wurtzite gallium mononitride (P63mc, No. 186), lithium substitutional on gallium complexed with a magnesium substitutional on gallium, charge -1, spin 1, about Cs symmetry, nucleus: Mg with 4 N at 2.02 to 2.05 Å, part of the defect, 2.04 Å from the atom with the most spin / HSE06 (remark: the isotropic part lacks core polarization) / ²⁵Mg isotropic hyperfine coupling constant: 1.64 MHz / anisotropic ²⁵Mg hyperfine coupling constant b (A∥ = a + 2b): -0.38 MHz
3C-SiC (F-43m) containing 1.5×10²¹ cm⁻³ of substitutional O_Si (3.12% of the Si sublattice), non-SOC calculation, ordered array of charge-neutral dopants, local symmetry C2v, undoped lattice constants from r2SCAN / HSE06 on r2SCAN geometries (remark: not checked against measurements; one dopant per cell can't show mixed charge states) / free carriers per dopant in the host bands: 0.00
amorphous Ga-Zn oxide (Ga:Zn = 1:1), O atom (bonded to 2 Ga and 2 Zn at 1.86 to 2.48 Å), defect-free, quenched sample 5 / r²SCAN (remark: such values missed their lab check; a learned potential made the glass; the sign means little, as η is near 1) / C_Q(¹⁷O): 3.57 MHz / EFG asymmetry parameter η: 0.91
the reaction Ru(PhEt)(chd)* → Ru(PhEt)* + chd* on Ru(10-15) precovered with 5.9 CO per nm², 1.69 nm² cell, PhEt: ethylbenzene, chd: 1,3-cyclohexadiene / r2SCAN+rVV10//rev-vdW-DF2 (remark: the same calculation in rev-vdW-DF2 missed its lab check on clean surfaces' barriers; the barrier may be far too high, as the path may not begin at the reactant's lowest pose; the barrier may be far too high, as the top wasn't joined to the reactant; no saddle, as the path falls straight to the products) / Ea,app along the proposed path (gas-phase reactant as reference): -4.54 eV
bare monoclinic HfO2(-111), N atom (bonded to 2 C and Zr, and to Hf of the surface; N-C 1.46 to 1.47 Å, N-Zr 2.30 Å, N-surface Hf 2.30 Å) of intact adsorbed ZrCp(NMe2)3, coverage 0.76 per nm² / HSE06 ΔSCF on r2SCAN+rVV10 geometries (remark: its lab check passed, but had no case like this) / N 1s core-level binding energy (CLBE, from the surface's pre-adsorption vacuum level, aligned to one measured peak): 402.97 eV
bare tetragonal SrTiO3(001), SrO-ended, ordered monolayer of the alcohol C18H38O (R-OH → RO* + H*, R = octadecyl, H* on a surface anion) / BEEF-vdW on rev-vdW-DF2 geometries (remark: not checked against measurements; a small difference, which magnifies errors) / differential reaction energy per molecule from 3.30 to 4.95 molecules/nm² (negative = favorable): -2.0 eV
α-cristobalite SiO2(101) surface with 4.9 single silanol groups per nm², band of the antisymmetric Mo-Cl stretch of Cl bonded to Mo (the higher in wavenumber of 2 such; one mode per cell) at the reacting site after the step O-MoCl4* + SiH4 → O-MoHCl3* + SiH3Cl (earlier: MoCl5 binds at O-H and loses Cl as HCl), cell covering 1.6 square nanometres / r2SCAN+rVV10 (remark: such values missed their lab check in r2SCAN+rVV10; noisy force constants; the product may have lower forms; less sure, as it couples to atoms that were held) / wave number (harmonic): 411 1/cm / ν̃_harm with H replaced by ²H: 409 1/cm
2H-aluminium nitride, calcium substitutional on aluminum complexed with the hydrogen interstitial, charge -1, spin 1/2, about Cs symmetry, nucleus: N with 4 Al at 1.88 to 1.92 Å, 2.16 Å from the atom with the most spin / DD-PBE0 on HSE06 geometries (remark: this charge is never the stable one) / ¹⁴N Fermi contact hyperfine constant: 9.83 MHz / ¹⁴N anisotropic hyperfine constant b (A∥ = a + 2b): 2.75 MHz / ¹⁴N quadrupole coupling constant e²qQ/h: -0.15 MHz / local spin population from Voronoi analysis: 0.048 electrons
gas-phase ion-pair formation e⁻ + La(NH2)(NEtMe)2 → La(NH2)(NEtMe)⁺ + NEtMe⁻ + e⁻ / PBE0-D3(BJ)//ωB97X-D3(BJ) (remark: not checked against measurements) / thermodynamic energy threshold E_thr at 0 K: 7.46 eV
β-Ga2O3:Se (C2/m, [Se] = 6.3×10²⁰ cm⁻³, on 1.11% of O sites), periodic neutral dopants, site beside 3 Ga (1 of them tetrahedral), r2SCAN lattice of the undoped material, SOC not included / r²SCAN (remark: not checked against measurements) / calculated host Eg without dopants: 2.964 eV
atomic B on the Ir(211) stepped surface, 1.4 × 10¹⁴ B atoms/cm², lowest-energy position / rev-vdW-DF2 (remark: this method missed its lab check on pure metals) / reaction energy ΔE of BH3(g) → B(ads) + 3/2 H2(g) (ΔE < 0 exothermic): -2.15 eV
H_i in a-In-Si-O (In:Si = 14:1), local coordination 3 In, mean of 6 sites / HSE06 (remark: a learned potential made the glass; probably too shallow; leaves out levels buried in the valence band) / position of the filled H Kohn–Sham state relative to the CBM at charge -1: -1.39 eV
reaction SiH3CH3* → CH3* + SiH3* on Ru/Si-terminated CsCl-type RuSi(110) precovered with 6.2 CO per nm², 0.97 nm² of surface per periodic cell / optB88-vdW//rev-vdW-DF2 (remark: the same calculation in rev-vdW-DF2 missed its lab check on clean surfaces' barriers; it may split as it lands; the surface itself rearranges) / forward activation barrier from the adsorbed reactant: 1.52 eV
S replacing Al at the coincidence-site interface joining the (110) face of NiAl to the N-terminated (000-1) face of wurtzite AlN, substituting for Al 2.1 Å from the interface plane, one solute atom per 0.93 nm², matched at 8:11 surface cells, rotated by 12.4°, AlN strained by 3.7% and -2.7% / r²SCAN (remark: not checked against measurements; an idealized interface, with no sites tried inside the AlN; the solute relaxes over 1 Å off that site) / segregation energy E_seg (zero: solute substituting in bulk NiAl, negative: bound): -1.54 eV
β-Si3N4(0001) with respective NH2 and NH surface densities of 6.0 and 6.0 nm⁻², reaction N-Zr(NH2)2(NMe2)* + NH3 → N-Zr(NH2)3* + HNMe2 (co-reactant's ligand exchange; following N-H* + Zr(NMe2)4 → N-Zr(NMe2)3* + HNMe2 and then N-Zr(NMe2)3* + NH3 → N-Zr(NH2)(NMe2)2* + HNMe2 and then N-Zr(NH2)(NMe2)2* + NH3 → N-Zr(NH2)2(NMe2)* + HNMe2; the grafted Zr is bonded to one N, one NH and one NH2 of the surface), calculated in a cell of 1.50 square nanometers / transition-state theory on RPBE//r2SCAN+rVV10 (remark: r2SCAN+rVV10 missed its lab check on barriers) / decadic logarithm of the unimolecular rate constant (s⁻¹) for reaction of the adsorbed complex at 300 °C: 3.7 / decadic logarithm of the unimolecular rate constant (s⁻¹) for reaction of the adsorbed complex at 400 °C: 5.0
regular Hf atom (as a self-trapping site) near the interface of amorphous HfO2 on amorphous In3GaZn2O8, 2.4 Å into the amorphous HfO2 from interface 1, at a site bonded to 6 O, Fermi level at the VBM of amorphous In3GaZn2O8 / HSE06 (remark: one site in one model; not checked against measurements) / formation energy from the neutral site as built, charge 0: 0.00 eV
α-Al2O3 (R-3c), Cl on O's site next to Ge on Al's site, charge +1, spin 1/2, about C1 symmetry, nucleus: Al with 5 O at 1.77 to 2.02 Å and 1 Cl at 2.12 Å, 4.07 Å from the atom with the most spin / HSE06 (remark: this charge is never the stable one) / e²qQ/h of ²⁷Al: -5.34 MHz / EFG asymmetry parameter η: 0.87 / local spin population from Voronoi analysis: 0.004 electrons / site-projected net spin of s character (PAW sphere): 0.001 electrons / site-projected net spin of p character (PAW sphere): 0.001 electrons / Nd↑ − Nd↓ in the atom's PAW sphere: 0.001 electrons
TaCl5* on Al3Ta(110) (Al-terminated) with 17.9 Ta per nm² pre-adsorbed, 1.4 nm² of surface per periodic cell / optB88-vdW//rev-vdW-DF2 (remark: the same calculation in rev-vdW-DF2 missed its lab check on clean surfaces; an adsorbed state may be short-lived; it may split as it lands) / chemisorption or physisorption energy (negative if bound): -6.63 eV / change in adsorption energy relative to the clean surface (positive = weaker binding): -4.30 eV
4H-carborundum, fluorine substitutional on carbon complexed with a titanium substitutional on silicon, most stable configuration of each charge state / HSE06 (remark: its two charges lie on unlike sites or axes; not checked against measurements) / (+1/0) thermodynamic transition level above the valence band edge: 2.00 eV / pressure coefficient of the (+1/0) charge transition level with respect to the valence band edge: 15 meV/GPa / pressure derivative of the (+1/0) level depth below the conduction-band minimum: -12 meV/GPa
tetragonal PbZr0.5Ti0.5O3(001) thin film (space group P4mm) with palladium (001) top and bottom electrodes shorted together, 17 cation planes thick, ending in (Zr,Ti)O2, ordered alloy, fcc Pd strained to fit the film, abrupt single-domain model, planes counted from the interface that the polarization points away from / r2SCAN+rVV10 (remark: not checked against measurements) / DOS at the Fermi level in cation layer 13: 0.00025 per eV per cation / DOS at the Fermi level in cation layer 14: 0.00082 per eV per cation / DOS at the Fermi level in cation layer 15: 0.010 per eV per cation / DOS at the Fermi level in cation layer 16: 0.022 per eV per cation / DOS at the Fermi level in cation layer 17: 0.11 per eV per cation
Al diffusion along the Σ11 (332)[1-10] symmetric tilt grain boundary in fcc Cu / r²SCAN (remark: this method missed its lab check) / Em of the Al–vacancy complex on Cu sites, ∥ [1-10]: 0.71 eV / Em of the Al–vacancy complex on Cu sites, ∥ [11-3]: 1.14 eV / Al interstitial(cy) migration barrier along [1-10]: 0.70 eV
gaseous ZrCl2(hmds), name: (bis(trimethylsilyl)amido)dichlorozirconium / ωB97M-V//ωB97X-D3(BJ) (remark: not checked against measurements) / adiabatic ionisation potential (AIP) for forming the rearranged cation: 5.63 eV
CH2C(CH2)NH* → CH2C(CH2)N* + H* on η2-CuAl(001) (Al/Cu-terminated, axis convention b < c < a) / optB88-vdW//rev-vdW-DF2 (remark: not checked against measurements) / ΔE_rxn (species adsorbed separately): 0.29 eV
amorphous In-Ga-Zn-O (In:Ga:Zn = 1:3:6), O atom (bonded to 2 In, 1 Ga and 1 Zn; 2.99 Å from the defect) at an O vacancy (charge 0; the missing O was bonded to 3 In and 1 Zn; nearest metals In at 2.0 Å, Zn at 2.4 Å, In at 2.5 Å, In at 2.5 Å and In at 3.0 Å) / r²SCAN (remark: not checked against measurements; a learned potential made the glass; it may ionize in a larger cell; with the core hole its sign may differ) / initial-state contribution to the O 1s binding energy shift from the average over O atoms in the defect-free film: 0.12 eV / ΔEB(O 1s, initial state) with respect to the same site in the defect-free cell: 0.16 eV
dissociation step *RhCl(PF3)2 → *RhCl(PF3) + *PF3 on O/Rh(211) with 7.9 O atoms per nm² already on the surface, 1.78 nm² of surface per periodic cell / harmonic transition-state theory on RPBE//rev-vdW-DF2 (remark: the surface itself rearranges; the layer rearranges into a higher form than its reference, and a lower one may exist; it may split as it lands; the barrier may be far too high, as the path may not begin at the reactant's lowest pose; may be too fast, as any rise to the separated fragments isn't counted) / lg(k_fwd/s⁻¹) at 200 °C: 3.0 / lg(k_fwd/s⁻¹) at 300 °C: 4.6 / lg(k_fwd/s⁻¹) at 400 °C: 5.7
amorphous HfO2 on amorphous InGaZn4O7, Zn atom (bonded to 3 O at 1.97 to 2.06 Å and 1 Zn at 2.79 Å; 1.8 Å from the defect's centre; 5.6 Å into the amorphous InGaZn4O7 from the interface) at an O vacancy (charge 0; 5.5 Å into the amorphous InGaZn4O7 from the interface) in a stack / PBEsol ΔSCF on HSE06 geometries (remark: atoms' shifts narrowly missed their lab check; one small model of the interface) / EB(Zn 2p, with defect) − EB(Zn 2p, same atom without defect): 0.09 eV / initial-state component of the Zn 2p CLS vs. the same atom in the defect-free cell: 0.69 eV / final-state contribution to the Zn 2p core-level shift relative to the same atom without the defect: -0.60 eV
OsAl (Pm-3m), free-standing 4.03 nm thick (110) film, 19 atomic layers, 300 K, current along [001], by projection on atomic spheres / r²SCAN / ballistic conductance projected onto layer 13 from the top (Al + Os), normalized to the total: 5.1 % / ballistic conductance projected onto layer 14 from the top (Al + Os), normalized to the total: 5.2 % / ballistic conductance projected onto layer 15 from the top (Al + Os), normalized to the total: 5.2 % / ballistic conductance projected onto layer 16 from the top (Al + Os), normalized to the total: 5.0 % / ballistic conductance projected onto layer 17 from the top (Al + Os), normalized to the total: 4.6 % / ballistic conductance projected onto layer 18 from the top (Al + Os), normalized to the total: 5.6 %
a-In-Ga-O (cation ratio In:Ga = 2:1), O atom (neighbours In at 2.08 Å (which has 5 O), In at 2.15 Å (5 O), In at 2.15 Å (5 O), In at 2.42 Å (6 O)), defect-free, melt-quenched sample 1, broadened by 1 eV, energy scale aligned to the experimental peak of ZnO / LAK with a full core hole on r2SCAN geometries (remark: not checked against measurements; a learned potential made the glass) / oxygen K-edge photoabsorption cross section at peak 1 of 3: 1.24 Mb / O K-edge absorption cross section at the 2nd of 3 peaks: 0.67 Mb / σ_abs at the 3rd of 3 O K-edge peaks: 0.39 Mb
gas-phase reaction GaClF2 + HCl → GaCl2F + HF / transition-state theory with Eckart tunneling on CCSD(T)//ωB97X-D3(BJ) (remark: the same calculation in ωB97M-V missed its lab check on rates; overstated, as the saddle lies below the reactants; its basis overbinds saddles with such heavy atoms, so the barrier is probably too low) / log₁₀ of the rate coefficient in cm³ molecule⁻¹ s⁻¹ at 100 °C in the high-pressure limit: -10.1 / log₁₀ of the rate coefficient in cm³ molecule⁻¹ s⁻¹ at 200 °C in the high-pressure limit: -10.6 / log₁₀ of the rate coefficient in cm³ molecule⁻¹ s⁻¹ at 300 °C in the high-pressure limit: -11.0 / log₁₀ of the rate coefficient in cm³ molecule⁻¹ s⁻¹ at 400 °C in the high-pressure limit: -11.2
the reaction Mo(CH2CHCH2)Cp(CO)2* → Mo(cyclo[CCHCHCHCH])(CH2CHCH2)(CO)2* + H* on Mo(321) precovered with 10.8 NH per nm², 1.67 nm² cell / r2SCAN+rVV10//rev-vdW-DF2 (remark: the same calculation in rev-vdW-DF2 missed its lab check on clean surfaces' barriers; the barrier may be far too high, as the top wasn't joined to the reactant; any barrier to entering the layer is left out; no saddle, as the path falls straight to the products) / Ea,app along the proposed path (gas-phase reactant as reference): -0.23 eV
polar orthorhombic (Pca21) ZrO2 with Zn on 6.25% of the cation sites and Mo on 6.25% of the cation sites, stress-free, one quasi-random Zr28Zn2Mo2O64 cell, uniform polarization reversal through the tetragonal structure / r2SCAN+rVV10 (remark: not checked against measurements; probably an upper bound; the tetragonal structure is distorted) / ferroelectric switching barrier: 16.9 meV per formula unit
amorphous InGaZnO4 network, one Ne atom / PBE0-D3(BJ) on r2SCAN+rVV10 geometries (remark: not checked against measurements; a learned potential made the glass) / E_sol (most stable site, vs. free gas, < 0 if bound, median of 5 cells): 0.63 eV